{"formula": "LaZr15Si8", "sg": "Imm2", "xc": "DFT (LDA)", "DOS near E_F (about ±0.4 eV) [states/eV per atom]": 0.707}
{"formula": "Y3PbC", "sg": "No. 221", "case": "bismuth-on-lead substitution, sublattice concentration 1/8", "xc": "hybrid DFT (HSE06)", "DOS near E_F (about ±0.4 eV) [states/eV per atom]": 0.407}
{"formula": "L12 TiAl3", "sg": "Pm-3m", "case": "Sn substituting for Ti, 1 in 8", "xc": "rev-vdW-DF2", "DOS near E_F (about ±0.4 eV) [states/eV per atom]": 0.563}
{"formula": "MgY3Zn4", "sg": "No. 166", "xc": "DFT (r2SCAN)", "DOS near E_F (about ±0.4 eV) [states/eV per atom]": 0.566}